crystal  space group  case  functional  calculated band gap [eV]
Al2GaIn3N6  Cm  -  r2SCAN meta-GGA  1.22
As4Se2S3  C2/c  -1.2% uniaxial strain along [100]  revPBE0  2.04
RuNiF6  P312  -  optPBE-vdW  0.00
Hf3Si3N8  C2  +1% biaxial strain in the (001) plane  r2SCAN meta-GGA  2.31